Computed values

The ligand transfer F* + AlCl(CH3)2 → CH3* + AlFCl(CH3), which hands CH3 to a top Al atom (originally bonded to 5 F) on (01-12) surface of α-AlF3 at its pentacoordinate site (1.92 nm² cell) was studied in RPBE//r2SCAN+rVV10 (remark: r2SCAN+rVV10 missed its lab check on barriers; a higher saddle may lie on the way; a lower path may exist; a more strongly bound state lies off this path; the saddle may be that of another motion), where its effective barrier including desorption, defined as the largest rise from any state to a later state equals 1.93 eV.
adsorbed MoOCl4 on Mo(321) with preadsorbed NH at 10.8 per nm² (1.11 nm² cell) was studied in rev-vdW-DF2 (remark: the layer rearranges into a higher form than its reference, and a lower one may exist; a pose with a barely broken bond is lower; an adsorbed state may be short-lived), where its net Bader charge of the adsorbate equals -2.00 e, its ΔWF on adsorption equals 2.19 eV and its upper end of the adsorbate's harmonic vibrational spectrum equals 515 1/cm.
the reaction cyclo[C(CHCH2)CHCHCHCH]* → cyclo[C(CCH2)CHCHCHCH]* + H* on Ni-terminated δ-Ni2Si(100) (axes b < a < c) precovered with 15.3 Si per nm² (1.05 nm² cell) was studied in harmonic transition-state theory on optB88-vdW//rev-vdW-DF2 (remark: the same calculation in rev-vdW-DF2 missed its lab check on clean surfaces' barriers; the surface itself rearranges; the barrier may be too high, as the path starts above the reactants' lowest state), where its base-10 logarithm of the per-site reverse rate constant in s⁻¹ at 300 °C and unit coverages equals 2.6.
Within rev-vdW-DF2, a bilayer of α-In2Se3-type In2Te3 (fourfold side up) on α-In2Se3-type In2Te3 (fourfold side down) sliding from AbBcA BcAaB to AbBcA CaBbC stacking (sites lettered from the bottom, anions in capitals) (remark: not checked against measurements; a layer's own planes slip at some shifts, so it may keep its form only by symmetry; sensitive to the choice of valence shells) is found to have an interlayer binding energy (in AbBcA BcAaB stacking) of 20.07 meV/Å².
Within HSE06 on r2SCAN geometries, a Ga atom (bonded to 4 O; 2.74 Å from the defect) at interstitial H (charge +1; as a hydroxyl; nearest metals In at 2.6 Å, In at 2.6 Å, Ga at 2.6 Å, Ga at 2.7 Å and In at 3.0 Å) in non-crystalline In–Ga–Zn oxide with [In]:[Ga]:[Zn] = 3:2:1 (remark: such values missed their lab check; a learned potential made the glass) is found to have a NQCC C_Q for Ga-71 of 9.2 MHz.
Within DFT (r2SCAN), an O vacancy with added F near the interface of orthorhombic HfO2(100) on amorphous SiO2 (0.7 Å into the orthorhombic HfO2 from interface 1) (remark: one site in one model; not checked against measurements) is found to have a binding energy (positive if bound) relative to interstitial F 4.6 Å into the orthorhombic HfO2 (Fermi level at the CBM of orthorhombic HfO2) of 1.15 eV.
An O atom (bonded to 3 In; to 4 In without the defect; 2.73 Å from the defect) at an O vacancy (charge +2; the missing O was bonded to 3 In and 1 Zn; nearest metals Zn at 2.1 Å, In at 2.4 Å, In at 2.5 Å, In at 3.0 Å and Zn at 3.7 Å) in amorphous InZnO_x (In/Zn = 2/1) was studied in HSE06 on r2SCAN geometries (remark: such values missed their lab check; a learned potential made the glass; includes a lasting rearrangement of the glass), where its ¹⁷O C_Q equals 4.76 MHz.
Mg randomly substituted for Ir in cubic Ir [Fm-3m, #225] (12.0 per 100 lattice sites) was studied in r2SCAN on PBEsol geometries, where its electronic density of states at the Fermi energy, N(E_F) equals 0.81 states/(eV atom).